## Zn on In's site near the interface of amorphous Al2O3 on bixbyite In2O3(001), 3.9 Å into the bixbyite In2O3 from interface 1
HISS results
remark: one site in one model; a metastable level in HSE06; the same calculation in HSE06 missed its lab check
transition level above valence band of bixbyite In2O3 (+1/0): 1.37 eV
transition level above valence band of bixbyite In2O3 (0/-1): 1.41 eV